Simulation summary

[DFT (PBEsol)] Nb2GaC MAX phase (P63/mmc), +1.5% biaxial strain in the (0001) plane: density of states N(E) averaged over approximately EF ± 0.2 eV = 0.439 states/eV per atom, elastic strain energy = 6.050 meV atom⁻¹, average in-plane stress (tensile positive) = 4.346 GPa
[SCAN] TiNbMoCu (F-43m): density of states N(E) averaged over approximately EF ± 0.2 eV = 0.906 states/eV per atom, average electron speed at the Fermi level = 3.525 10⁵ m/s